First-principles data

Hf in place of one Ni atom in the top plane of the Ni-terminated δ-Ni2Si(100) surface (axes b < a < c) was studied in RPBE on rescaled rev-vdW-DF2 geometries (remark: the same calculation in rev-vdW-DF2 missed its lab check on pure metals), where its segregation energy ΔE_seg referenced to a like site 4.4 Å beneath the surface (negative values favour this site) equals -0.16 eV.
Within harmonic transition-state theory on rev-vdW-DF2, the reaction Hacac* → acac* + H* on Co/Si-terminated CoSi(100) (Hacac: acetylacetone (enol), acac: acetylacetonate) (remark: this method missed its lab check on barriers) is found to have a lg(k_fwd/s⁻¹) at 200 °C of 8.1, a lg(k_fwd/s⁻¹) at 300 °C of 9.0, a lg(k_fwd/s⁻¹) at 400 °C of 9.7, a common logarithm of the rate constant of the back reaction in s⁻¹ per site, at 300 °C and unit coverages of 5.4 and a log₁₀ of the surface reaction probability per collision from the gas phase at 300 °C of 0.0.
Within harmonic transition-state theory on r²SCAN+rVV10//rev-vdW-DF2, the elementary step CH2NH* + * → CH2* + NH* on tetragonal WSi2(112) with Si termination (remark: the same calculation in rev-vdW-DF2 missed its lab check on barriers) is found to have a lg(k_fwd/s⁻¹) at 200 °C of -1.5, a lg(k_fwd/s⁻¹) at 300 °C of 1.1, a lg(k_fwd/s⁻¹) at 400 °C of 3.0 and a log₁₀ of the surface reaction probability per collision from the gas phase at 300 °C of 0.0.
The tungsten impurity atom on the (111) facet of Cu (space group Fm-3m, No. 225) (unreconstructed, with the A step (close-packed, with a square microfacet), on the vicinal (557) surface with terraces 12.4 Å wide, one W per 7.6 Å of step, with W in place of a top-layer Cu atom at the step's foot) was studied in DFT-PBEsol, where its height relative to the unrelaxed step edge equals -1.94 Å, its lateral position relative to the bulk-terminated step edge (lower-terrace side positive) equals 1.51 Å and its shortest W-Cu interatomic distance equals 2.51 Å.
Within r²SCAN+rVV10, a free-standing (011) slab of polar orthorhombic (Pca21) HfO2 with 8 cation layers (polar axis c, with 2 × (F⁻ added on the positive face and O replaced by F on the negative face) per 37 Å² cell) (remark: not checked against measurements; it may have no barrier to the lower form; only metastable) is found to have a cation interlayer distance d_1,2, counted from the positive polar face of 1.502 Å, a cation interlayer distance d_2,3, counted from the positive polar face of 1.842 Å, a cation interlayer distance d_3,4, counted from the positive polar face of 1.687 Å, a cation interlayer distance d_4,5, counted from the positive polar face of 1.711 Å, a cation interlayer distance d_5,6, counted from the positive polar face of 1.707 Å and a cation interlayer distance d_6,7, counted from the positive polar face of 1.805 Å.
An O atom (bonded to 4 In; 3.87 Å from the defect) at interstitial H (charge -1; as a hydroxyl; nearest metals In at 2.9 Å, In at 2.9 Å, In at 2.9 Å, In at 3.0 Å and In at 3.0 Å) in amorphous In2O3 was studied in LAK on r²SCAN geometries (remark: such values missed their lab check; a learned potential made the glass; it may ionize in a larger cell; metals trap two of the electrons, and in HSE06 such forms are almost never as stable as charge +1; includes a lasting rearrangement of the glass), where its oxygen-17 quadrupolar coupling C_Q equals 1.30 MHz.
Within transition-state theory on optB88-vdW//r²SCAN+rVV10, the reaction C2H5S* + H2 → EtSH + H* at a full inhibitor layer of ethanethiol (bound by EtSH → C2H5S* + ½ H2; 5.9 per nm²) on bare Mo(110) (1.54 nm² cell, gas at 10 Pa) (remark: r2SCAN+rVV10 missed its lab check on layers' densities and losses; a higher saddle may lie on the way; an unconfirmed saddle; the loss may only thin the layer; with estimated vibrations) is found to have a lg(r_net / s⁻¹) per site, competing pathways excluded, T = 150 °C of -11.5, a lg(r_net / s⁻¹) per site, competing pathways excluded, T = 250 °C of -7.9, a lg(r_net / s⁻¹) per site, competing pathways excluded, T = 350 °C of -5.6 and a lg(r_net / s⁻¹) per site, competing pathways excluded, T = 450 °C of -4.1.
t-phase Hf0.5Zr0.5O2 (space group P42/nmc) (clamped to the polar phase's (101) plane at -3% biaxial strain, in its own lowest orientation, one quasi-random Hf16Zr16O64 cell) was studied in r²SCAN+rVV10, where its ECN of Hf equals 6.5, its average bond length lav of Hf equals 2.115 Å, its ECN of Zr equals 6.5, its average bond length lav of Zr equals 2.130 Å, its ECN of O equals 3.3 and its average bond length lav of O equals 2.123 Å.
Within optB88-vdW//r²SCAN+rVV10, the reaction NiCp2 → C10H9Ni* + H* (by C-H scission; NiCp2 = bis(cyclopentadienyl)nickel) on bare Ru(0001) surface (1.01 nm² cell) (remark: not checked against measurements) is found to have an adsorbed-product state energy with respect to the isolated reactants (with annealing of the surface) of -3.88 eV.
Within transition-state theory on r²SCAN+rVV10 (no better than guessing on published processes), the initial uptake of (benzene)(1,3-cyclohexadiene)ruthenium after the inhibitor bis(dimethylamino)dimethylsilane (100 Pa; a full layer wherever it stays) on bare Ru(0001) versus amorphous SiO2 with 4.1 OH per nm² (precursor at 10 Pa) (remark: this method missed its lab check on sticking probabilities; first steps on ideal surfaces, not a film's selectivity; one patch of a glass that a learned potential made; the limits are for a further step that takes 1 s or no time; the slab has a lower form; this approach missed its lab check on selectivity; uptake on Ru(0001) may be too high; uptake on SiO2 is rough) is found to have a lower limit of the common logarithm of the Ru(0001)-to-SiO2 uptake-rate ratio at 150 °C of 18.5, a lower limit of the common logarithm of the Ru(0001)-to-SiO2 uptake-rate ratio at 250 °C of 15.0, a lower limit of the common logarithm of the Ru(0001)-to-SiO2 uptake-rate ratio at 350 °C of 12.6, an upper limit of the log10 uptake-rate ratio Ru(0001)/SiO2 at 150 °C of 23.0, an upper limit of the log10 uptake-rate ratio Ru(0001)/SiO2 at 250 °C of 21.3 and an upper limit of the log10 uptake-rate ratio Ru(0001)/SiO2 at 350 °C of 20.2.
A Zn atom (bonded to 4 O; 3.29 Å from the defect) at an O vacancy (charge 0; the missing O was bonded to 2 Ga and 2 Zn; nearest metals Ga at 1.5 Å, Ga at 1.6 Å, Zn at 2.5 Å, Zn at 3.3 Å and Zn at 3.6 Å) in low-density a-InGaZnO4 (ρ = 5.24 g/cm³) was studied in DFT-r2SCAN (remark: such values missed their lab check; a learned potential made the glass), where its ⁶⁷Zn quadrupolar coupling constant C_Q equals 41.3 MHz and its quadrupole asymmetry parameter η equals 0.87.
the reaction 3 Pt(CH2CHCH2)2(g) + SiH2Cl2(g) → Pt3Si(s) + 3 CH3CHCH2(g) + 3/2 C2H4(g) + 3 C2H2(g) + 2 HCl(g) was studied in RPBE//rev-vdW-DF2 (remark: this method missed its lab check, putting depositions too far uphill), where its reaction energy (electronic) equals 2.42 eV, its ΔG_rxn (200 °C, each gas at 1 bar) equals -2.20 eV, its ΔG_rxn (300 °C, each gas at 1 bar) equals -3.08 eV and its ΔG_rxn (400 °C, each gas at 1 bar) equals -3.97 eV.
Within transition-state theory on HSE06-D3(BJ)//r²SCAN+rVV10, the reaction [C2H5O]* + MoCl5 → Cl* + [C2H5O]MoCl4 at a full inhibitor layer of ethanol (bound by EtOH + OH* → C2H5O* + H2O; 5.6 per nm²) on Cu2O(100) with bridging OH at an areal density of 5.6/nm², standing in for copper's native oxide (1.43 nm² cell, gas at 10 Pa) (remark: not checked against measurements; from a constrained structure, not a true saddle; its electronic state is in doubt; with estimated vibrations) is found to have a log10 of the reaction probability per impingement at T = 400 °C of -2.4.
Within DFT-PBEsol, a rutile TiO2 supercell (8 formula units) with 1 Si substituting for Ti ((110) film clamped to the lattice of IrO2, space group Cm, the ideal rutile cell's axes a ≤ b) (remark: not checked against measurements; for one orientation of the dopants; undoped rutile TiO2 comes out much too soft; includes local shifts around the defects) is found to have a site-averaged Ti polar displacement δa of 0.026 Å, a mean Ti polar displacement ⟨ub⟩ of 0.026 Å and a mean Ti polar displacement along the c axis of 0.235 Å.
Cu_5 on clean TaC(100) (lowest flat-lying form) was studied in r²SCAN+rVV10, where its r_min(Cu-Cu) within the cluster equals 2.36 Å, its shortest distance to a surface C atom equals 1.97 Å, its Q_Bader of the cluster equals -0.05 e, its Hirshfeld net spin population N↑ − N↓ of the cluster equals 0.0 μB and its metal–support adhesion energy of the whole cluster, with the free cluster held in its adsorbed shape (positive if bound) equals 9.77 eV.
An O atom (bonded to C, and to Ti of the surface) of intact adsorbed butanal on bare TiN(100) (coverage 0.86 per nm²) was studied in RPBE ΔSCF on r²SCAN+rVV10 geometries (remark: not checked against measurements), where its core-level O 1s binding-energy shift (relative to O bonded to C in gaseous butanal, after adding the adsorbate-free surface's work function) equals -5.03 eV.
Within HSE06+rVV10 on r²SCAN+rVV10 geometries, Sn adatom on a free-standing h-BN monolayer with a 21.8° 5-7 grain boundary with N-N bonds (where it lands from above, in a periodic sheet of 96 atoms) (remark: the cell has a second, opposite boundary) is found to have a highest occupied level relative to vacuum on the atom side of -5.83 eV and a lowest unoccupied molecular orbital (LUMO) energy with respect to the vacuum on the atom's side of the sheet of -2.82 eV.
Within r²SCAN+rVV10, a surface Si atom (bonded to 3 Si, and to I of the adsorbate; 0.5 Å below the adsorbate-free surface's top heavy atom) beside intact adsorbed SiI4 on pristine p(2×2)-reconstructed Si(100) with buckled dimers (coverage 0.85 per nm²) (remark: at best metastable, as a reacted form is lower) is found to have a length of the shortest silicon–silicon bond of 2.35 Å, a max. Si-Si bond distance of 2.40 Å and a Si(surface)-I(adsorbate) bond distance of 2.75 Å.
a Si vacancy near the interface of SiO2 on Si(001) under 1.5% biaxial tension (7.6 Å into the Si from interface 1, at a site bonded to 4 Si) was studied in HISS (remark: one site in one model; one charge is only metastable; the defect moves or rebonds away from this site; the same calculation in HSE06 missed its lab check), where its trap energy ET − EV for the -1/-2 transition, referenced to the Si valence band equals 1.30 eV.
Within DFT-r2SCAN, the nitrogen-hydrogen pair (N_Ge–H_i) in Ge (at the measured lattice, charge 0, C3v symmetry, atom: the defect's H, with 1 N as neighbours) is found to have an Einstein wavenumber ν̃_E in the stiffest direction with the remaining atoms held fixed of 2573 cm^-1, a ν̃_E (intermediate-stiffness axis, all other atoms fixed) of 1063 cm^-1 and a ν̃_E (softest axis, all other atoms fixed) of 1063 cm^-1.
ZrCl4 adsorbed on the W(110)(2×1)-O surface with O in threefold hollows at 1/2 ML (coverage 0.88 per nm², intact) was studied in vdW-DF2 (remark: at best metastable, as a reacted form is lower in r2SCAN+rVV10), where its min. d(Zr–O), adsorbate Zr to surface O equals 2.19 Å.
Within ωB97M-V/SMD//B3LYP-D4, the aqueous Si–Sn oxidation reaction between H2O2 and the SiF3–SnH3 molecular cluster model of SiGeSn (3 further explicit waters, etchant at 1 mol/L, multistep oxidation) (remark: this method missed its lab check) is found to have a ΔE‡_elec(gas) contribution to ΔG‡ (25 °C) of 7.4 kJ mol⁻¹, a continuum solvation component of the Gibbs free energy barrier at 25 °C of 4.2 kJ mol⁻¹, a zero-point energy contribution to the Gibbs free energy of activation at 25 °C of 4.0 kJ mol⁻¹, a thermal enthalpy contribution to ΔG‡ at 25 °C of -2.6 kJ mol⁻¹ and an entropic component of the activation free energy (−TΔS, 25 °C) of 59.0 kJ mol⁻¹.
Within r²SCAN with semicore states, an O atom (bonded to 2 In and 1 Zn at 1.90 to 2.15 Å) in amorphous InZnO_x (In/Zn = 2/1) (defect-free, quenched sample 2) (remark: such values missed their lab check; a learned potential made the glass) is found to have an oxygen-17 quadrupolar coupling C_Q of 4.81 MHz.
An O atom (neighbours Ga at 1.84 Å (which has 3 O), Ga at 1.89 Å (4 O), Zn at 2.01 Å (4 O); 1.87 Å from the defect) at an O vacancy holding one H (charge -1; as H on metal; the missing O was bonded to 3 Ga; nearest metals Ga at 1.4 Å, In at 2.1 Å, Zn at 2.4 Å, Ga at 3.3 Å and Ga at 3.4 Å) in a-InGaZnO (In:Ga:Zn = 1:3:2) was studied in r²SCAN ΔSCF (remark: not checked against measurements; a learned potential made the glass; metals trap two of the electrons, and in HSE06 such forms are almost never as stable as charge +1; without the cell's charged background, about 0.2 eV higher per unit of positive charge), where its O 1s BE shift vs. mean O BE of the defect-free film equals -0.48 eV.
The reaction O-MoCl3(OH)* + H2O → O-MoCl2(OH)2* + HCl (co-reactant's ligand exchange; following O-H* + MoCl5 → O-MoCl4* + HCl and then O-MoCl4* + H2O → O-MoCl3(OH)* + HCl; the grafted Mo is bonded to one O of the surface) on SiO2(101) surface (α-cristobalite) bearing 4.9 OH/nm² as single silanols (1.63 nm² cell) was studied in HSE06-D3(BJ)//r²SCAN+rVV10 with a ωB97M-V cluster correction (remark: not checked against measurements), where its adsorption energy before reaction (negative if bound) equals -1.06 eV, its E_rxn (separated products vs. separated reactants) equals 0.20 eV, its reaction energy ΔE, separated reactants → adsorbed products (before desorption) equals -0.30 eV and its desorption energy of the gaseous product equals 0.50 eV.
A Zn atom (bonded to 4 O at 1.95 to 2.01 Å) in amorphous InZnO_x (In/Zn = 1/3) (defect-free, quenched sample 1) was studied in HSE06 on r²SCAN geometries (remark: such values missed their lab check; a learned potential made the glass), where its ⁶⁷Zn quadrupolar coupling constant C_Q equals 10.1 MHz.
A Zn atom (bonded to 4 O; 2.52 Å from the defect) at interstitial H (charge +1; as a hydroxyl; nearest metals Zn at 2.4 Å, Zn at 2.5 Å, Zn at 2.5 Å, Zn at 2.6 Å and Zn at 2.6 Å) in amorphous GaZnO_x (Ga/Zn = 1/5) was studied in DFT-r2SCAN (remark: such values missed their lab check; a learned potential made the glass; the sign means little, as η is near 1), where its ⁶⁷Zn quadrupolar coupling constant C_Q equals -25.1 MHz and its quadrupole asymmetry parameter η equals 0.93.
Within HSE06 on r²SCAN geometries, an O atom (bonded to 2 In and 2 Zn; 3.77 Å from the defect) at interstitial H (charge -1; as a hydroxyl; nearest metals In at 2.5 Å, In at 2.6 Å, Zn at 2.6 Å, Zn at 2.7 Å and In at 2.9 Å) in a-InGaZnO (In:Ga:Zn = 5:1:6) (remark: such values missed their lab check; a learned potential made the glass; it may ionize in a larger cell; metals trap two of the electrons, and in HSE06 such forms are almost never as stable as charge +1; includes a lasting rearrangement of the glass) is found to have an oxygen-17 quadrupolar coupling C_Q of 3.33 MHz.
Within PBE0-D3(BJ)//ωB97X-D3(BJ), dissociative electron capture by gaseous HCOCl to give HCO + Cl⁻ (remark: not checked against measurements) is found to have a 0 K thermochemical limit for the reaction of 0.07 eV.
Within DFT-HSE06, interstitial helium (He_i) diffusion in 4H-SiC (path: the lowest for long-range travel within one plane, charge 0) (remark: not checked against measurements) is found to have an Em of 2.16 eV.
the gas-phase dissociation GeH(NMe2) → Ge(NMe2) + H was studied in CCSD(T)//ωB97X-D3(BJ) (remark: not checked against measurements), where its dissociation energy at 0 K equals 2.97 eV.
Within ωB97M-V//ωB97X-D3(BJ), gaseous TaFCl (name: chlorofluorotantalum) (remark: a ground state's spin is unsure) is found to have a tantalum 6s content of the orbital containing the added electron in the relaxed negative ion of 70 %, a tantalum 5d content of the orbital containing the added electron in the relaxed negative ion of 26 %, a fraction of the relaxed anion's excess-electron orbital outside the occupied free-atom shells of 4 % and an rms radius of the added electron's orbital at the anion equilibrium geometry of 2.2 Å.